## clean ruthenium (0001) surface, reaction Ru(EtCp)(NC4H4) → Ru(EtCp)* + NC4H4* (Ru(EtCp)(NC4H4) = (ethylcyclopentadienyl)(pyrrolyl)ruthenium) at a full inhibitor layer of bis(dimethylamino)dimethylsilane (bound by SiMe2(NMe2)2 → SiC6H17N2* + ½ H2; 1.9 per nm²), less one molecule per cell,, 1.57 nm² surface unit cell
r2SCAN+rVV10 results
remark: not checked against measurements
adsorbed-product state energy with respect to the isolated reactants: -2.58 eV

## O2 adsorbed on Si-terminated tetragonal MoSi2(112)
rev-vdW-DF2 results
remark: the surface itself rearranges; some starts fell apart, so it may be short-lived
d(O_ads–Si_surf), shortest: 1.73 Å
O–O bond length in the adsorbate: 1.52 Å

## single gas-phase pair of neutral H and Sn atoms, collision: head-on, energy: CM frame, electronic state: lowest found
scalar-relativistic CCSD(T) results
remark: not checked against measurements
internuclear separation at closest approach for E = 1 eV: 1.229 Å
internuclear separation at closest approach for E = 3 eV: 1.147 Å
internuclear separation at closest approach for E = 10 eV: 0.980 Å
internuclear separation at closest approach for E = 30 eV: 0.766 Å
internuclear separation at closest approach for E = 100 eV: 0.526 Å
internuclear separation at closest approach for E = 300 eV: 0.3546 Å

## gaseous SiH(NHtBu)2, name: bis(tert-butylamido)hydridosilicon
ωB97M-V//ωB97X-D3(BJ) results
Si-centred 3p character of the orbital holding the additional electron in the structurally relaxed anion: 55 %
Si-centred 3s character of the orbital holding the additional electron in the structurally relaxed anion: 20 %
N-centred 2p character of the orbital holding the additional electron in the structurally relaxed anion: 13 %
H-centred 1s character of the orbital holding the additional electron in the structurally relaxed anion: 4 %
RMS radius of the excess-electron orbital in the relaxed anion: 1.9 Å

## Ge–Ge bond cleavage in the SiGe cluster model Ge(SiH$_3$)$_2$(OH)-GeH$_3$ by OH⁻ in aqueous solution, 3 additional explicit water molecules, 1 M etchant, associative mechanism
r2SCAN-D4/SMD//B3LYP-D4 results
remark: this method missed its lab check
ΔG(separated reactants → product complex) at 25 °C: 19.2 kJ/mol

## interstitial H in non-crystalline In-Ga oxide of metal ratio In:Ga = 2:1, +1 charge state, OH with O bonded to Ga×2 (1.91/1.95 Å), d(H···O) = 1.54 Å to the next O
r²SCAN results
remark: a learned potential made the glass; this method's wavenumbers just missed their lab check
harmonic ν(O-H): 2719 cm⁻¹
O-H bond length: 1.016 Å
q$_{Bader}$(H): 0.64 e

## amorphous SiO$_2$ with 4.1 OH/nm², reaction [CH3O3S]* + Hf(NMe2)4 → NMe2* + [CH3O3S]Hf(NMe2)3 (Hf(NMe2)4 = tetrakis(dimethylamido)hafnium) at a full inhibitor layer of methanesulfonic acid (bound by MeSO3H + OH* → CH3SO3* + H2O; 3.4 per nm²), less one molecule per cell,, 1.45 nm² surface unit cell
rev-vdW-DF2//r2SCAN+rVV10 results
remark: not checked against measurements; one patch of a glass that a learned potential made; the slab has a lower form
adsorbed-product state energy with respect to the isolated reactants: -0.98 eV

## ordered Hf$_{0.5}$Zr$_{0.5}$O$_2$ (No. 65), tantalum substitutional on zirconium, Δμ$_i$ = 0 for all elements, relative to the elemental phases
r2SCAN with HSE06 band edges results
remark: not checked against measurements
E$_{form}$ (E$_F$ at midgap): 1.14 eV
favoured charge state with the Fermi energy at the middle of the band gap: 1 e

## gas-phase dissociation La(iPrCp)3⁺ (rearranged) → La(iPrCp)2 + iPrCp⁺ (rearranged)
ωB97M-V//ωB97X-D3(BJ) results
remark: not checked against measurements
D(0 K): 4.53 eV

## aqueous oxidation of the Si-H bond of Si(OH)-H on an edge of a ten-atom cage cut from silicon and capped with H, as on a (100) face (a cluster model of silicon) by H2O2, 1 M etchant, 3 extra explicit solvent waters, competing path to the lowest found, oxidation in multiple steps
PBE0-D3(BJ)/SMD//B3LYP-D4 results
remark: this method missed its lab check
Gibbs free energy barrier at 25 °C (largest rise from the reactants or any preceding minimum): 114.6 kJ/mol

## amorphous HfO$_2$ with 6.7 OH/nm², reaction O-[C4H12NSi]* + HfCp2Cl2 → O-Hf(C5H5)2Cl* + [C4H12NSi]Cl (HfCp2Cl2 = dichlorobis(cyclopentadienyl)hafnium) at a full inhibitor layer of bis(dimethylamino)dimethylsilane (bound by SiMe2(NMe2)2 + H* → SiC4H12N* + C2H7N; 1.7 per nm²), less one molecule per cell,, 1.19 nm² surface unit cell
r2SCAN+rVV10 results
remark: not checked against measurements; an unconfirmed saddle; one patch of a glass that a learned potential made
ΔE‡ relative to the separated reactants: 1.24 eV
energy barrier with respect to the adsorbed state: 2.56 eV

## oxygen vacancy (V_O) close to the interface between amorphous SiO$_2$ and amorphous InGaZnO$_4$ (model 2), 5.4 Å into the amorphous SiO2 from interface 1, total charge 0, reaction: Si-Si + a free H atom → Si• + H-Si, or a bridge of H
HISS results
remark: one path at one site in one model; the start was held apart, and is no minimum; not checked against measurements
energy of the initial state relative to the neutral site alone and a free H atom: 0.18 eV

## beta-Ga$_2$O$_3$, carbon substitutional on oxygen neighboring a nitrogen substitutional on oxygen, charge 0, spin 1/2, on the O site with 3 Ga at a mean 1.87 Å and the O site with 3 Ga at a mean 1.87 Å, about Cs symmetry, nucleus: Ga with 3 O at 1.83 to 1.86 Å and 1 C at 2.05 Å, 2.05 Å from the atom with the most spin, mean of 2 alike
PBEsol on HSE06 geometries results
remark: this charge is never the stable one; the isotropic part lacks core polarization
gallium-69 contact hyperfine constant: 397 MHz
axial hyperfine coupling constant b of ⁶⁹Ga (with A∥ = a + 2b): 32.3 MHz

## TaP (No. 109), freestanding [110]-oriented nanowire, 0.77 nm in diameter,, longitudinal transport at 300 K, one 14-atom Ta$_7$P$_7$ unit per period
PBEsol + non-self-consistent spin-orbit coupling on rescaled r2SCAN geometries results
remark: not checked against measurements; partly reconstructed from the ideal cut
conductance in the ballistic limit: 2.39 G₀
ballistic electrical conductance divided by cross-section area: 0.400 ×10¹⁵ S/m²
area-normalized ballistic conductance relative to bulk: 10.5
conductivity normalised by its bulk value at the same constant τ: 7.72

## splitting of surface-bound ZnCl into adsorbed zinc and chlorine atoms on Co(0001)
RPBE//rev-vdW-DF2 results
remark: no saddle was found on the path
ΔE$_{max}$ of the proposed path vs. adsorbed reactant: 0.50 eV

## SiBr$_2$Cl$_2$(ads) → SiBrCl$_2$(ads) + Br(ads) on Si-terminated TaSi$_2$(10$\bar{1}$2)
RPBE//rev-vdW-DF2 results
remark: not checked against measurements
Δ$_r$E for separately adsorbed species: -0.75 eV

## Y-doped tetragonal (P42/nmc) Hf$_{0.5}$Zr$_{0.5}$O$_2$ with Y on 12.5% of cation sites and compensating vacancies on 3.12% of O sites, epitaxially strained to the (111) plane of the polar phase at +2% biaxial strain, in its own lowest-energy orientation, single Hf$_{14}$Zr$_{14}$Y$_4$O$_{62}$ SQS
r2SCAN+rVV10 results
remark: not checked against measurements; the tetragonal cell is distorted, and is tetragonal only on average
average high-frequency dielectric constant ε$_∞$: 4.74

## stack of HfO$_2$ (monoclinic, (010) orientation) between TiN(001) electrodes with its oxygen content raised by 3.7 atoms/nm², O atom (bonded to 2 Hf at 2.08 to 2.14 Å and 1 Ti at 2.08 Å; 2.5 Å from the defect's centre; 2.0 Å into the monoclinic HfO2(010) from the electrode's outer plane) at an O vacancy (2.0 Å into the monoclinic HfO2(010) from the electrode's outer plane) in a stack
r²SCAN results
remark: one small model of the interface; a lower structure may be missing
topological (Bader) charge of O in the ground state: -1.34 e
number of extra electrons on the core-ionised atom in bands within approximately 1 eV of the Fermi level: 0.00

## amorphous InGaZnO$_4$ with an OH coverage of 6.9 nm⁻², etch step *In + *OH + HI(g) → *In-I + H2O(g) (HI turning OH into H2O, with its I going to In), surface unit cell of 1.16 nm²
rev-vdW-DF2//r2SCAN+rVV10 results
remark: not checked against measurements; a better way to the gas may need less; one patch of a glass that a learned potential made; the surface is metastable, as it has a lower form
reaction energy of the product desorption step: 0.47 eV

## ClF3 adsorbed on bare cubic TaN(100), distorted, coverage 0.65 per nm², reacted: split into Cl (on Ta) and 3 × F (on Ta), 3 Cl-F bonds opened
rev-vdW-DF2 results
remark: the thin slab distorts; the surface is metastable, as it has a lower form
length of the shortest adsorbate-to-surface F-Ta bond: 1.91 Å

## reaction CH* → C* + H* on Si-terminated ZrSi2(021) (axes c < a < b)
RPBE//rev-vdW-DF2 results
remark: not checked against measurements
Δ$_r$E for separately adsorbed species: 0.19 eV

## substitutional F at the O site in an amorphous SiO$_2$ stack between TaN(001) electrodes with 4.0 extra O/nm², interface 1, 2.5 Å from the electrode's outermost plane, site bonded to 1 Si and 1 Ta, 8.0×10¹³ /cm²
LAK results
remark: one site in one model
number of electrons donated to the metal gate by the defect, Bader partitioning: 0.53
Bader charge on F: -0.89 e

## gas-phase ligand-exchange reaction HfI$_4$ + Al(CH$_3$)$_2$Cl → HfClI$_3$ + Al(CH$_3$)$_2$I
collision-limit rate theory on CCSD(T)//ωB97X-D3(BJ) results
remark: not checked against measurements; no saddle was found, and the real rate may be far lower
upper bound on log10(k$_∞$/cm³ molecule⁻¹ s⁻¹) at 100 °C: -9.7
upper bound on log10(k$_∞$/cm³ molecule⁻¹ s⁻¹) at 200 °C: -9.6
upper bound on log10(k$_∞$/cm³ molecule⁻¹ s⁻¹) at 300 °C: -9.6
upper bound on log10(k$_∞$/cm³ molecule⁻¹ s⁻¹) at 400 °C: -9.6

## perovskite SrZrO3, stress-free, space group Pnma, pseudocubic axes a ≤ b ≤ c, single domain at 0 K and fixed strain
r2SCAN+rVV10 with PBEsol's Born charges and ε∞ results
lowest principal static dielectric constant: 31.8
intermediate principal value of the static permittivity tensor: 35.5
max. principal static k-value: 35.8

## Si(110), with one H on each top Si atom, after adsorbing 1.6 HF per nm², removal of one surface atom as SiHF2(g), 1.25 nm² cell
rev-vdW-DF2//r2SCAN+rVV10 results
remark: not checked against measurements; a rebuilt layer, which a real surface needn't reach; an upper bound
energy required for removal at the least strongly held site found, any ligands being taken from the surface: 2.95 eV

## amorphous Ga-Zn oxide (Ga:Zn = 1:5), H atom (neighbours Ga at 1.59 Å (which has 3 O), Zn at 1.74 Å (3 O); nearest O at 2.75 and 2.83 Å) at an O vacancy holding one H (charge +1; as H on metal; the missing O was bonded to 2 Ga and 1 Zn; nearest metals Ga at 1.7 Å, Zn at 1.8 Å, Ga at 3.0 Å, Zn at 3.5 Å and Zn at 3.5 Å)
r²SCAN results
remark: such values missed their lab check, which had only other elements; a learned potential made the glass; includes a lasting rearrangement of the glass
²H quadrupole coupling C_Q (eQV_zz/h): 0.093 MHz
asymmetry parameter of the nuclear quadrupole interaction: 0.16

## ion-pair production in the gas phase (e + NiI(NH$_2$) → Ni(NH$_2$)⁺ + I⁻ + e)
r2SCAN-D4//ωB97X-D3(BJ) results
remark: not checked against measurements
thermochemical reaction threshold ΔE(0 K): 7.81 eV

## gas-phase reaction PtHMe(cod) → Pt(cod) + CH4, cod: 1,5-cyclooctadiene
ωB97M(2)//PBE0-D3(BJ) results
remark: not checked against measurements
ΔH(298 K) of reaction: 179.4 kJ/mol

## gaseous SiOF⁻, singlet, anion of: fluorooxosilicon
ωB97X-D3(BJ) results
Si Hirshfeld charge: -0.07 e
O Hirshfeld charge: -0.61 e
F Hirshfeld charge: -0.31 e

## the reaction SiF* → F* + Si* on Ir(211)
optB88-vdW//rev-vdW-DF2 results
remark: not checked against measurements
Δ$_r$E for separately adsorbed species: 1.22 eV

## an extra Co atom in amorphous Si2N2O, charge +1, mean over cells
HSE06 on r2SCAN geometries results
remark: not checked against measurements; a learned potential made the glass; the guest binds to a flaw of the glass in some cells
migration barrier over 10 Å from the lowest-energy site: 1.61 eV

## gas-phase reaction Ru(Me-amd)2(CO)2 → Ru(Me-amd)2(CO) + CO, Me-amd: N,N'-dimethylacetamidinate
RPBE//PBE0-D3(BJ) results
remark: the same calculation in ωB97M-V missed its lab check
enthalpy change for the reaction at 298 K: 153.1 kJ/mol